Simulation summary

According to DFT (r2SCAN), an unsupported 3.07-nm-thick nanosheet with (111) faces, made of ScAl3 (Pm-3m) (13-atomic-layer slab, ordered N adsorption on the top side at a coverage of 3.5 × 10¹⁴ atoms/cm², conduction along [1-21] at 300 K) (remark: not checked against measurements) has a width-normalized ballistic conductance of 13.6 G₀/nm, a specific ballistic conductance G_b/A of 0.345 ×10¹⁵ S/m², a ballistic conductance per unit area relative to bulk of 0.613, a fraction of bulk conductivity at the same constant scattering time of 0.420 and a G_bal/G_bal,clean along the same crystal direction of 0.942.
According to RPBE on rescaled r²SCAN geometries, an unsupported 2.97-nm-thick nanosheet with (101) faces, made of WSi2 (I4/mmm) (30-atomic-layer slab, both surfaces Si-terminated, unrelaxed spacing of 0.99 Å to the subsurface W layer, T = 300 K, transport along [1-1-1]) (remark: not checked against measurements) has a width-normalized ballistic conductance of 9.29 G₀/nm, a specific ballistic conductance G_b/A of 0.240 ×10¹⁵ S/m², a ballistic conductance per unit area relative to bulk of 1.51 and a fraction of bulk conductivity at the same constant scattering time of 0.691.
At the RPBE on rescaled r²SCAN geometries level, an unsupported 1.78-nm-thick nanosheet with (110) faces, made of Mo (Im-3m) (8-atomic-layer slab, ordered H adsorption on the top side at a coverage of 7.1 × 10¹⁴ atoms/cm², conduction along [1-1-1] at 300 K) (remark: not checked against measurements) shows a width-normalized ballistic conductance of 28.3 G₀/nm, a specific ballistic conductance G_b/A of 1.22 ×10¹⁵ S/m², a ballistic conductance per unit area relative to bulk of 1.00, a fraction of bulk conductivity at the same constant scattering time of 0.737 and a G_bal/G_bal,clean along the same crystal direction of 0.927.
At the PBEsol + non-self-consistent spin-orbit coupling on rescaled r²SCAN geometries level, an unsupported 0.92-nm-thick nanosheet with (100) faces, made of ZrN (Fm-3m) (4-monolayer film, J ∥ [011], 300 K) (remark: not checked against measurements) shows a ballistic electrical conductance per unit width with a rigid -0.2 eV shift of the Fermi level of 11.1 G₀/nm, a ballistic electrical conductance per unit width with a rigid -0.1 eV shift of the Fermi level of 12.2 G₀/nm, a ballistic electrical conductance per unit width with a rigid +0.1 eV shift of the Fermi level of 13.3 G₀/nm and a ballistic electrical conductance per unit width with a rigid +0.2 eV shift of the Fermi level of 14.0 G₀/nm.
At the PBEsol + non-self-consistent spin-orbit coupling on rescaled r²SCAN geometries level, an unsupported 2.38-nm-thick nanosheet with (111) faces, made of Au (Fm-3m) (10-monolayer film, J ∥ [10-1], 300 K) (remark: not checked against measurements) shows a width-normalized ballistic conductance of 28.0 G₀/nm, a specific ballistic conductance G_b/A of 0.920 ×10¹⁵ S/m², a ballistic conductance per unit area relative to bulk of 1.00 and a fraction of bulk conductivity at the same constant scattering time of 0.956.
According to PBEsol on rescaled r²SCAN geometries, an unsupported 2.26-nm-thick nanosheet with (110) faces, made of Al2Cu (I4/mcm) ([001] transport at 300 K, 21-atomic-layer slab with two Al-terminated surfaces, each cleaved 1.35 Å above the underlying Al layer) (remark: not checked against measurements) has a width-normalized ballistic conductance of 24.4 G₀/nm, a specific ballistic conductance G_b/A of 0.833 ×10¹⁵ S/m², a ballistic conductance per unit area relative to bulk of 0.728 and a fraction of bulk conductivity at the same constant scattering time of 0.560.
At the RPBE on rescaled r²SCAN geometries level, an unsupported 1.86-nm-thick nanosheet with (100) faces, made of AlNi (Pm-3m) (13 atomic layers thick, Al-terminated top and bottom, current in the [011] direction at 300 K) (remark: not checked against measurements) shows a ballistic electrical conductance per unit width with a rigid -0.2 eV shift of the Fermi level of 24.5 G₀/nm, a ballistic electrical conductance per unit width with a rigid -0.1 eV shift of the Fermi level of 23.5 G₀/nm, a ballistic electrical conductance per unit width with a rigid +0.1 eV shift of the Fermi level of 24.8 G₀/nm and a ballistic electrical conductance per unit width with a rigid +0.2 eV shift of the Fermi level of 24.5 G₀/nm.
At the PBEsol on rescaled r²SCAN geometries level, an unsupported 1.36-nm-thick nanosheet with (110) faces, made of MoSi2 (I4/mmm) (6-monolayer film, J ∥ [1-10], 300 K) (remark: not checked against measurements) shows a width-normalized ballistic conductance of 6.44 G₀/nm, a specific ballistic conductance G_b/A of 0.368 ×10¹⁵ S/m², a ballistic conductance per unit area relative to bulk of 3.03 and a fraction of bulk conductivity at the same constant scattering time of 1.95.
According to DFT (r2SCAN), an unsupported 1.16-nm-thick nanosheet with (100) faces, made of TaP (I4_1md) (7-monolayer film, J ∥ [001], 300 K) (remark: not checked against measurements; magnetic here, unlike the bulk, perhaps spuriously) has a ballistic electrical conductance per unit width with a rigid -0.2 eV shift of the Fermi level of 2.72 G₀/nm, a ballistic electrical conductance per unit width with a rigid -0.1 eV shift of the Fermi level of 2.49 G₀/nm, a ballistic electrical conductance per unit width with a rigid +0.1 eV shift of the Fermi level of 1.55 G₀/nm and a ballistic electrical conductance per unit width with a rigid +0.2 eV shift of the Fermi level of 1.90 G₀/nm.
According to DFT (r2SCAN), an unsupported 0.62-nm-thick nanosheet with (111) faces, made of Cu (Fm-3m) (3-atomic-layer slab, ordered N adsorption on the top side at a coverage of 9 × 10¹⁴ atoms/cm², conduction along [10-1] at 300 K) (remark: not checked against measurements; the adsorbed layer is unstable against desorbing as molecules) has a width-normalized ballistic conductance of 5.49 G₀/nm, a specific ballistic conductance G_b/A of 0.687 ×10¹⁵ S/m², a ballistic conductance per unit area relative to bulk of 0.585, a fraction of bulk conductivity at the same constant scattering time of 0.318 and a G_bal/G_bal,clean along the same crystal direction of 0.528.
According to PBEsol + non-self-consistent spin-orbit coupling on rescaled r²SCAN geometries, a free-standing 0.8 nm thick (0001) film of MoP (P-6m2) (5 atomic layers, both faces Mo-terminated, with 5.5 O atoms/nm² adsorbed in an ordered layer on the top face, 300 K, current along [1-100]) (remark: not checked against measurements) has a ballistic electrical conductance per unit width with a rigid -0.2 eV shift of the Fermi level of 7.81 G₀/nm, a ballistic electrical conductance per unit width with a rigid -0.1 eV shift of the Fermi level of 7.68 G₀/nm, a ballistic electrical conductance per unit width with a rigid +0.1 eV shift of the Fermi level of 5.50 G₀/nm and a ballistic electrical conductance per unit width with a rigid +0.2 eV shift of the Fermi level of 5.40 G₀/nm.
At the RPBE on rescaled r²SCAN geometries level, a free-standing 1.15 nm thick (111) film of Al (Fm-3m) (5 atomic layers, with 7.3 Cl atoms/nm² adsorbed in an ordered layer on the top face, 300 K, current along [10-1]) (remark: not checked against measurements; the adsorbed atoms are so close that they probably repel and overlap) shows a ballistic electrical conductance per unit width with a rigid -0.2 eV shift of the Fermi level of 13.7 G₀/nm, a ballistic electrical conductance per unit width with a rigid -0.1 eV shift of the Fermi level of 13.0 G₀/nm, a ballistic electrical conductance per unit width with a rigid +0.1 eV shift of the Fermi level of 14.8 G₀/nm and a ballistic electrical conductance per unit width with a rigid +0.2 eV shift of the Fermi level of 14.4 G₀/nm.
At the DFT (r2SCAN) level, an unsupported 1.71-nm-thick nanosheet with (0001) faces, made of Ru (P6_3/mmc) (8-atomic-layer slab, ordered F adsorption on the top side at a coverage of 7.9 × 10¹⁴ atoms/cm², conduction along [1-100] at 300 K) (remark: not checked against measurements) shows a ballistic electrical conductance per unit width with a rigid -0.2 eV shift of the Fermi level of 30.3 G₀/nm, a ballistic electrical conductance per unit width with a rigid -0.1 eV shift of the Fermi level of 30.6 G₀/nm, a ballistic electrical conductance per unit width with a rigid +0.1 eV shift of the Fermi level of 30.3 G₀/nm and a ballistic electrical conductance per unit width with a rigid +0.2 eV shift of the Fermi level of 31.8 G₀/nm.
According to RPBE on rescaled r²SCAN geometries, a free-standing 1.1 nm thick (100) film of CoSi (P213) (20 atomic layers, both faces Co/Si-terminated and cut 0.87 Å above the next Co/Si layer, 300 K, current along the more conductive in-plane <100> axis) (remark: not checked against measurements; functionals differ widely on its moments) has a ballistic electrical conductance per unit width with a rigid -0.2 eV shift of the Fermi level of 4.06 G₀/nm, a ballistic electrical conductance per unit width with a rigid -0.1 eV shift of the Fermi level of 4.33 G₀/nm, a ballistic electrical conductance per unit width with a rigid +0.1 eV shift of the Fermi level of 4.27 G₀/nm and a ballistic electrical conductance per unit width with a rigid +0.2 eV shift of the Fermi level of 3.94 G₀/nm.
At the DFT (r2SCAN) level, a free-standing 0.63 nm thick (001) film of IrSi (Pnma) (8 atomic layers, both faces Si-terminated and cut 0.89 Å above the next Ir layer, 300 K, current along [010]) (remark: not checked against measurements) shows a ballistic electrical conductance per unit width with a rigid -0.2 eV shift of the Fermi level of 5.49 G₀/nm, a ballistic electrical conductance per unit width with a rigid -0.1 eV shift of the Fermi level of 3.68 G₀/nm, a ballistic electrical conductance per unit width with a rigid +0.1 eV shift of the Fermi level of 4.80 G₀/nm and a ballistic electrical conductance per unit width with a rigid +0.2 eV shift of the Fermi level of 5.58 G₀/nm.
At the PBEsol on rescaled r²SCAN geometries level, an unsupported 0.71-nm-thick nanosheet with (100) faces, made of CoSi2 (Fm-3m) (5 atomic layers, Si-terminated on both sides, ordered H adlayer of 7.1 atoms/nm² on the top surface, T = 300 K, transport along [001]) (remark: not checked against measurements) shows a width-normalized ballistic conductance of 6.66 G₀/nm, a specific ballistic conductance G_b/A of 0.729 ×10¹⁵ S/m², a ballistic conductance per unit area relative to bulk of 0.905, a fraction of bulk conductivity at the same constant scattering time of 0.714 and a G_bal/G_bal,clean along the same crystal direction of 0.892.